Within CCSD(T) embedded in RPA+, F migration by the interstitial mechanism in SiC (4H, charge -1) (remark: The region's orbitals weren't clearly set apart from the rest in both structures, so the two regions may not be alike; this method missed its lab check) is found to have a migration barrier (within the (0 0 1) plane) of 2.68 eV. Be_i migration in hafnium oxide (polar orthorhombic, doubly positive) was studied in r2SCAN (remark: this method missed its lab check), where its migration barrier (along [0 0 1]) equals 0.85 eV. Within r2SCAN, vacancy-mediated Ga self-diffusion in gallium oxide (β-phase, triply negative) (remark: In 90 sites r2SCAN's value is 1.57 eV, so it may not be converged with the cell's size; not checked against measurements) is found to have a migration barrier (one hop, over the shortest distance, 3.04 Å) of 1.14 eV. Sb_i migration in cubic boron nitride (F-43m, no. 216) (zinc-blende, triply positive) was studied in r2SCAN (remark: r2SCAN's barrier changed by -0.38 eV from the smaller supercell to the larger, so it may not be converged in the cell's size), where its migration barrier (in all three dimensions) equals 6.19 eV. Sc migration by the vacancy mechanism in Mn2Sc2O7 (Fd-3m) (charge: 3, path: the easiest) was studied in r2SCAN+U on a learned potential's paths, where its migration barrier equals 2.19 eV. P_i migration in monoclinic alumina (C2/m, no. 12) (θ-phase, singly negative) was studied in r2SCAN (remark: The lowest form's or the saddle's largest moves, in the smaller cell and then in HSE06, add up to over 0.8 Å, so HSE06's value is less sure), where its migration barrier (along [0 1 0]) equals 0.61 eV and its upper bound on the migration barrier (within the (2 0 -1) plane) equals 3.33 eV. Ga_i migration in hexagonal silicon nitride (P63/m, no. 176) (β-phase, singly positive) was studied in r2SCAN, where its migration barrier (along [0 0 1]) equals 0.03 eV. C migration by the interstitial mechanism in Y2O3 (Ia-3) (bixbyite, charge +4) was studied in r2SCAN, where its migration barrier (in all three dimensions) equals 2.04 eV. Within r2SCAN, Au_i migration in cubic YAG (Ia-3d, no. 230) (garnet, singly negative) (remark: r2SCAN's barrier changed by +0.37 eV from the smaller supercell to the larger, so it may not be converged in the cell's size; In r2SCAN a form with the displaced host atom further from the guest, or the host further rearranged, lies up to 0.9 eV below the lowest compact form) is found to have a migration barrier (in all three dimensions) of 1.16 eV. Within RPA+ on r2SCAN's orbitals, C_i migration in aluminum nitride (wurtzite, doubly positive) (remark: this method missed its lab check) is found to have a migration barrier (within the (0 0 1) plane) of 1.44 eV. Within CCSD(T) embedded in RPA+, the O–vacancy pair moving on the Si sublattice in silicon (diamond-cubic, singly negative, unpaired electrons: 1) (remark: The program warned of excitonic_instability at the lowest form or on the highest hop, so an electronic state may not be the lowest; In HSE06 the form with 3 unpaired electrons is 0.09 eV lower, and its own barrier is 2.28 eV; The program warned of gap_may_close and lost_moment; The region's orbitals weren't clearly set apart from the rest in both structures, so the two regions may not be alike; this method missed its lab check) is found to have a migration barrier (in all three dimensions) of 1.49 eV. Within RPA+ on HSE06's orbitals, Be_i migration in zinc oxide (wurtzite, doubly positive) (remark: this method missed its lab check) is found to have a migration barrier (within the (0 0 1) plane) of 0.73 eV.